- wurtzite AlN (P63mc, no. 186), Na_Al, charge -1, spin 1/2, about Cs symmetry, nucleus: Al with 4 N at 1.87 to 1.91 Å, 1.91 Å from the atom with the most spin: PBEsol on HSE06 geometries (remark: the isotropic part lacks core polarization) ²⁷Al isotropic hyperfine coupling constant -16.7 MHz, b(²⁷Al) = (A∥ − A_iso)/2 0.72 MHz
- α-Al2O3 (R-3c, no. 167), C_Al–Zr_Al pair, charge +1, spin 1/2, about C3 symmetry, nucleus: Al with 6 O at 1.82 to 2.14 Å, 3.19 Å from the atom with the most spin, mean of 3 alike: PBEsol on HSE06 geometries (remark: this charge is never the stable one; the isotropic part lacks core polarization) ²⁷Al isotropic hyperfine coupling constant 16.4 MHz, b(²⁷Al) = (A∥ − A_iso)/2 1.47 MHz